monoclinic HfO2 (space group P21/c), Ta on Hf's site next to interstitial N, charge -3, spin 1/2, about C1 symmetry, nucleus: O with 3 Hf at 2.04 to 2.19 Å, part of the defect, 3.21 Å from the atom with the most spin by HSE06 hybrid DFT -> isotropic hyperfine interaction with the oxygen-17 nucleus -8.77 MHz, axial component of the ¹⁷O hyperfine tensor, (A∥ − A_iso)/2 -4.39 MHz, ¹⁷O NQCC 2.05 MHz, nuclear quadrupole coupling asymmetry η 0.89, ∫(ρ↑ − ρ↓) dV over the atom's Voronoi cell 0.035 electrons, l = 0 projected spin population in the atom's PAW sphere 0.001 electrons
zinc-blende GaAs (space group F-43m), Cu on Ga's site next to Si on As's site, in its lowest form at each charge by HSE06 hybrid DFT (remark: the pair may not be bound; a charge isn't stable at this strain) -> formation energy change ΔE_form at the VBM for defect charge -3 and a +1.5% hydrostatic change in cell volume 3 meV, change in defect formation energy at +2% biaxial strain in the (001) plane, most favorable orientation, charge state -3, Fermi level at the VBM -424 meV, ΔE_form (-1% strain, uniaxial stress ∥ [110], q = -3, EF at VBM, most stable orientation) -183 meV, ΔE_form (+1% strain, uniaxial stress ∥ [110], q = -3, EF at VBM, most stable orientation) -103 meV
H abstraction, Mo((CH3)3CN)2(N(CH3)2)2(ads) → Mo(CH3C(CH2)(CH3)N)((CH3)3CN)(N(CH3)2)2(ads) + H(ads), on Mo(110) with 24.0 B atoms/nm² preadsorbed, simulation cell of 1.75 nm² in the surface plane by RPBE//rev-vdW-DF2 (remark: the barrier may be far too high, as the path may not begin at the reactant's lowest pose; the search may have missed a lower arrangement of the layer) -> activation energy from the adsorbed reactant 2.52 eV, energy of the activated complex relative to the reactant in the gas phase 1.91 eV, change in apparent activation energy relative to the clean surface, both measured from the gas phase 1.40 eV
β-Ga2O3 (space group C2/m), Li on Ga's site next to S on O's site, in its lowest form at each charge by DD-r2SCAN (remark: not checked against measurements) -> relaxation volume of the defect with charge 0 7.4 Å3, formation energy sensitivity to equibiaxial tensile strain in the (001) plane for the defect with charge 0, ∂E_form/∂ε -85 meV/%, formation energy change per unit tensile strain under [100] uniaxial stress, defect charge 0 -51 meV/%
amorphous InGaZnO4 (quenching rate = 270 K/ps) with one O atom replaced by F, O site with Zn–O = 1.93 Å and In–O = 2.06, 2.13 Å before defect formation by DD-PBE0 (remark: a learned potential made the glass; not checked against measurements; one site in one model) -> Fermi level, counted upwards from the conduction band minimum, at which the ion takes two electrons and parts into a neutral O vacancy and a distant ion (charge +1) 0.40 eV
diamond-cubic Ge (space group Fd-3m), C on Ge's site next to P on Ge's site, at the measured lattice, charge -1, C3v symmetry, local vibrational mode: the 2nd highest of 2, 2-fold degenerate by r2SCAN meta-GGA -> ν_harm 342 1/cm, harmonic wavenumber for a supercell of 64 lattice sites with single-k-point sampling 345 1/cm
amorphous Ga-Zn-O with Ga:Zn = 1:2, Zn atom (bonded to 4 O; 3.74 Å from the defect) at interstitial H (charge -1; as H on metal; nearest metals Zn at 1.7 Å, Ga at 1.7 Å, Zn at 2.7 Å, Zn at 3.0 Å and Zn at 3.1 Å) by LAK on r2SCAN geometries (remark: such values missed their lab check; a learned potential made the glass; usually not the lowest form at this charge) -> zinc-67 quadrupolar coupling C_Q 32.5 MHz
(10-10) surface of GaN with one NH2 group bonded to each outermost gallium and one hydrogen atom to each outermost nitrogen, band of the rock of NH2 bonded to Ga (mixed with the wag of NH2 bonded to Ga and Hf; twist of NH2 bonded to Ga and Hf; the higher in wavenumber of 2 such; one mode per cell) at the reacting site after the step N-H* + HfCl4 → N-HfCl3* + HCl, lateral cell size 1.0 nm² by r2SCAN+rVV10 (remark: not checked against measurements; the product may have lower forms) -> infrared intensity I⊥ (per cell, field perpendicular to the surface plane) 4.4 km/mol
isolated Sc atom on a suspended pristine 1T-HfS2 monolayer, adsorption site, 48-atom periodic sheet by HSE06+rVV10 on r2SCAN+rVV10 geometries (remark: the spin state depends on the k-mesh) -> HOMO energy relative to the vacuum level on the atom's side -4.62 eV, ε_LUMO relative to E_vac on the atom's side -4.08 eV
amorphous Ga-Zn oxide (Ga:Zn = 1:1), Zn atom (bonded to 4 O; 3.64 Å from the defect) at an O vacancy (charge 0; the missing O was bonded to 2 Ga and 1 Zn; nearest metals Ga at 1.2 Å, Ga at 1.7 Å, Zn at 2.7 Å, Ga at 3.1 Å and Zn at 3.3 Å) by HSE06 on r2SCAN geometries (remark: such values missed their lab check; a learned potential made the glass) -> zinc-67 quadrupolar coupling C_Q 24.7 MHz
adsorbate-free TiN(100), reaction AlCl3 → AlCl2* + Cl* (dissociative adsorption), 1.16 nm² slab cell by r2SCAN+rVV10 (remark: this method missed its lab check on barriers) -> relative energy of the transition state (zero = separated reactants) -1.82 eV, reverse barrier height Eb,rev 0.39 eV
amorphous In-Ga oxide (In:Ga = 1:2), O atom (bonded to 1 In and 2 Ga at 1.84 to 2.14 Å), defect-free, quenched sample 6 by r2SCAN meta-GGA (remark: such values missed their lab check; a learned potential made the glass) -> ¹⁷O quadrupole coupling C_Q (eQV_zz/h) 6.60 MHz, asymmetry parameter of the nuclear quadrupole interaction 0.52
the reaction HCOOH* → COOH* + H* on Ru(0001) precovered with 2.5 acac per nm², 1.59 nm² cell, acac: acetylacetonate by harmonic transition-state theory on optB88-vdW//rev-vdW-DF2 (remark: the same calculation in rev-vdW-DF2 missed its lab check on clean surfaces' barriers; the saddle is mainly another motion than the bond's breaking) -> log10 of the forward rate constant in s⁻¹ at 200 °C 11.3, log10 of the forward rate constant in s⁻¹ at 300 °C 11.6, log10 of the forward rate constant in s⁻¹ at 400 °C 11.8, log₁₀(k_−1/s⁻¹), reverse step, per site with θ = 1 for each reacting adsorbate, T = 300 °C 2.2
the reactant complex of the gas-phase abstraction RhH(PF3)4 + NH2 → Rh(PF3)4 + NH3, doublet by PBE0-D3(BJ)//ωB97X-D3(BJ) (remark: not checked against measurements) -> enthalpy relative to the separated reactants at 298 K -5.2 kJ mol⁻¹
gas-phase reaction AlF3 + PH3 → Al(PH2)F2 + HF by PBE0-D3(BJ)//ωB97X-D3(BJ) (remark: the same calculation in ωB97M-V missed its lab check on activation energies; the saddle lies below the separated products) -> 298 K activation enthalpy for the singlet channel measured from the separated-reactant asymptote 68.7 kJ mol⁻¹
polar orthorhombic (Pca21) Hf0.5Zr0.5O2 with Ge on 6.25% of the cation sites and Ce on 6.25% of the cation sites, stress-free, one quasi-random Hf14Zr14Ge2Ce2O64 cell, lowest unconstrained path found for polarization reversal in 32 formula units by r2SCAN+rVV10 -> volume per cation site (TS) 33.97 Å3, calculated band gap Eg (at the transition state) 2.38 eV